DFT results

r2SCAN+rVV10 gives a surface Si atom (bonded to Si and 2 Ge, and to Si of the adsorbate; 0.1 Å below the adsorbate-free surface's top heavy atom) beside the adsorbed product of the step Si-H* + SiCl4 → Si-SiCl3* + HCl on (2×1)-reconstructed Si0.5Ge0.5(100) with each dimer atom capped by a single H (surface coverage 0.82 nm⁻²) (remark: one random arrangement of the alloy; the product may have lower forms) a Si–Si bond length of 2.37 angstrom, a minimum bond distance r_min(Si–Ge) of 2.40 angstrom, a d_max(Si–Ge) of 2.45 angstrom and a silicon–silicon bond length to the adsorbed species of 2.32 angstrom.

ωB97M-V/SMD//B3LYP-D4 predicts that aq. H2O2 oxidation of SiH3-SnH3 (Si-Sn bond, SiGeSn cluster model) (3 further explicit waters, etchant at 1 mol/L, a second alternative to the lowest path found, multistep oxidation) (remark: this method missed its lab check) has a Gibbs free energy barrier at 25 °C (largest rise from the reactants or any preceding minimum) of 124.7 kJ mol⁻¹.

r2SCAN+rVV10 predicts that the reaction Al* + 3 F* + 3 Htfac(g) → Al(tfac)3(g) + 3 HF(g) (tfac = trifluoroacetylacetonate) at the added Al atom (originally bonded to 5 F) on α-AlF3(01-12) with an added AlF3 monomer (1.92 nm² surface cell) (remark: this method missed its lab check on which materials etch) has a net reaction energy per atom removed of 2.15 eV.

BEEF-vdW on rescaled rev-vdW-DF2 geometries predicts that Si-terminated C49-TiSi2(021) with one Ti atom 1.0 Å below the surface replaced by Nb (a < c < b axis convention) (remark: the same calculation in rev-vdW-DF2 missed its lab check on pure metals; the real surface would probably be partly covered by its own adatoms) has an E_f(Nb_Ti) with respect to solid Nb and Ti of 0.22 eV and a ΔE_seg (this site minus the equivalent site at 4.5 Å depth) of -0.04 eV.